First-principles data

clean rutile SnO2(110) slab, ordered monolayer of C6H6O (R-OH → RO* + H*, R = phenyl, H* on a surface anion), Γ = 3.11 molecules nm⁻², 2/cell | rev-vdW-DF2 (remark: this kind of calculation missed its lab check; sensitive to the slab's thickness; such changes were mostly too negative) | ΔΦ (vacuum level shift, no band bending) -1.24 eV
bare Rh(111), ordered monolayer of the phosphonic acid C6H2F5O3P (R-PO(OH)2 → RPO3H* + ½ H2, R = pentafluorophenyl), 4.02 molecules per nm², 2 per cell | BEEF-vdW on rev-vdW-DF2 geometries (remark: this kind of calculation missed its lab check; such changes were mostly too negative) | ΔΦ -0.15 eV
clean Ir(111), ordered monolayer of the phosphonic acid C7H9O3P (R-PO(OH)2 → RPO3H* + ½ H2, R = benzyl), Γ = 3.93 molecules nm⁻², 2/cell | optB88-vdW on rev-vdW-DF2 geometries (remark: this kind of calculation missed its lab check; such changes were mostly too negative; noisy by about 0.05 eV) | ΔΦ -2.22 eV
hydroxylated wurtzite ZnO(0001), with 5.6 bridging OH per nm², ordered monolayer of the silanetriol C6H8O3Si (O-H* + R-Si(OH)3 → O-Si(OH)2R* + H2O, R = phenyl), Γ = 3.7 molecules nm⁻², 2/cell | BEEF-vdW on rev-vdW-DF2 geometries (remark: this kind of calculation missed its lab check; the polar slab has an unscreened field; such changes were mostly too negative; the silanes aren't cross-linked; protons moved, so the layer isn't quite the equation's product; includes a rearrangement of the surface) | ΔΦ (vacuum level shift, no band bending) 1.38 eV
clean Ni(111), ordered monolayer of the sulfonic acid C6H6O3S (R-SO3H → RSO3* + ½ H2, R = phenyl), Γ = 4.81 molecules nm⁻², 2/cell | r²SCAN+rVV10 on rev-vdW-DF2 geometries (remark: this kind of calculation missed its lab check; such changes were mostly too negative) | ΔΦ -2.74 eV
TiO2(101) (anatase, clean surface), ordered monolayer of the phosphonic acid C12H24F3O3P (R-PO(OH)2 → RPO3H* + H*, R = 12,12,12-trifluorododecyl, H* on a surface anion), Γ = 3.45 molecules nm⁻², 2/cell | rev-vdW-DF2 (remark: this kind of calculation missed its lab check; such changes were mostly too negative) | ΔΦ (vacuum level shift, no band bending) -0.02 eV
clean Ta(110), ordered monolayer of the phosphonic acid C4H11O3P (R-PO(OH)2 → RPO3* + H2, R = butyl), Γ = 4.35 molecules nm⁻², 1/cell | rev-vdW-DF2 (remark: this kind of calculation missed its lab check; such changes were mostly too negative) | ΔΦ -2.16 eV
clean Cu(110), ordered monolayer of the thiol C4H10S (R-SH → RS* + ½ H2, R = butyl), Γ = 4.46 molecules nm⁻², 2/cell | optB88-vdW on rev-vdW-DF2 geometries (remark: this kind of calculation missed its lab check; without the metal adatoms that real thiolates bind; such changes were mostly too negative; noisy by about 0.05 eV; a thicker slab binds a little more weakly) | ΔΦ -0.42 eV
unfunctionalized GaN(10-10), ordered monolayer of the alcohol C8H18O (R-OH → RO* + H*, R = octyl, H* on a surface anion), Γ = 2.43 molecules nm⁻², 2/cell | BEEF-vdW on rev-vdW-DF2 geometries (remark: this kind of calculation missed its lab check; such changes were mostly too negative) | ΔΦ (vacuum level shift, no band bending) -0.20 eV
unfunctionalized RuAl(110), ordered monolayer of the phosphonic acid C12H27O3P (R-PO(OH)2 → RPO3H* + ½ H2, R = dodecyl), Γ = 3.99 molecules nm⁻², 1/cell | r²SCAN+rVV10 on rev-vdW-DF2 geometries (remark: this kind of calculation missed its lab check; r2SCAN+rVV10's magnetism here may be an artefact; such changes were mostly too negative) | ΔΦ -1.90 eV
bare Al(111), ordered monolayer of the thiol C8H18S (R-SH → RS* + ½ H2, R = octyl), 3.63 molecules per nm², 1 per cell | BEEF-vdW on rev-vdW-DF2 geometries (remark: this kind of calculation missed its lab check; such changes were mostly too negative; a thicker slab binds a little more weakly) | ΔΦ -0.79 eV
hydroxylated α-Al2O3(0001) surface with 15.3 bridging OH groups per nm², ordered monolayer of the aminosilane C10H12F5NSi (O-H* + R-SiMe2(NMe2) → O-SiMe2R* + HNMe2, R = pentafluorophenyl), Γ = 2.56 molecules nm⁻², 2/cell | rev-vdW-DF2 (remark: this kind of calculation missed its lab check; such changes were mostly too negative) | ΔΦ (vacuum level shift, no band bending) 1.49 eV
bare TiN(100), ordered monolayer of the alcohol C18H38O (R-OH → RO* + ½ H2, R = octadecyl), 4.48 molecules per nm², 2 per cell | r²SCAN+rVV10 on rev-vdW-DF2 geometries (remark: this kind of calculation missed its lab check; such changes were mostly too negative) | ΔΦ 0.28 eV
OH-terminated α-quartz SiO2(0001) with 9.7 geminal OH groups per nm², ordered monolayer of the aminosilane C15H36N2Si (O-H* + R-SiMe2(NMe2) → O-SiMe2R* + HNMe2, R = 11-aminoundecyl), Γ = 1.95 molecules nm⁻², 2/cell | optB88-vdW on rev-vdW-DF2 geometries (remark: this kind of calculation missed its lab check; such changes were mostly too negative) | ΔΦ (vacuum level shift, no band bending) -0.86 eV
adsorbate-free monoclinic ZrO2(-111) surface, ordered monolayer of the amine C10H6F17N (R-NH2 → RNH2*, R = 1H,1H,2H,2H-perfluorodecyl), Γ = 2.25 molecules nm⁻², 1/cell | BEEF-vdW on rev-vdW-DF2 geometries (remark: this kind of calculation missed its lab check; such changes were mostly too negative) | ΔΦ (vacuum level shift, no band bending) -0.60 eV
adsorbate-free β-phase Ga2O3(010), ordered monolayer of the carboxylic acid C7H6O2 (R-COOH → RCOO* + H*, R = phenyl, H* on a surface anion), Γ = 2.91 molecules nm⁻², 2/cell | r²SCAN+rVV10 on rev-vdW-DF2 geometries (remark: this kind of calculation missed its lab check; such changes were mostly too negative) | ΔΦ (vacuum level shift, no band bending) -2.25 eV
bare tetragonal SrTiO3(001), TiO2-ended, ordered monolayer of the amine C8H19N (R-NH2 → RNH2*, R = octyl), Γ = 4.95 molecules nm⁻², 3/cell | BEEF-vdW on rev-vdW-DF2 geometries (remark: this kind of calculation missed its lab check; such changes were mostly too negative) | ΔΦ (vacuum level shift, no band bending) -2.87 eV
clean h-La2O3(0001) surface, ordered monolayer of the sulfonic acid C10H5F17O3S (R-SO3H → RSO3* + H*, R = 1H,1H,2H,2H-perfluorodecyl, H* on a surface anion), Γ = 2.49 molecules nm⁻², 1/cell | BEEF-vdW on rev-vdW-DF2 geometries (remark: this kind of calculation missed its lab check; such changes were mostly too negative; includes a rearrangement of the surface) | ΔΦ (vacuum level shift, no band bending) -0.24 eV
Si(110), with one H on each top Si atom, ordered monolayer of the alkyne C20H38 (Si-H* + R-C≡CH → Si-CH=CHR*, R = octadecyl), 3.19 molecules per nm², 2 per cell | rev-vdW-DF2 (remark: this kind of calculation missed its lab check; such changes were mostly too negative) | ΔΦ (vacuum level shift, no band bending) -0.75 eV
clean Ru(0001), ordered monolayer of the phosphonic acid C6H6F9O3P (R-PO(OH)2 → RPO3H* + ½ H2, R = 1H,1H,2H,2H-perfluorohexyl), Γ = 2.65 molecules nm⁻², 1/cell | optB88-vdW on rev-vdW-DF2 geometries (remark: this kind of calculation missed its lab check; such changes were mostly too negative; noisy by about 0.05 eV) | ΔΦ -1.36 eV
clean Pd(111), ordered monolayer of the phosphonic acid C4H11O3P (R-PO(OH)2 → RPO3H* + ½ H2, R = butyl), Γ = 5.09 molecules nm⁻², 1/cell | BEEF-vdW on rev-vdW-DF2 geometries (remark: this kind of calculation missed its lab check; r2SCAN+rVV10's magnetism here may be an artefact; such changes were mostly too negative) | ΔΦ -1.46 eV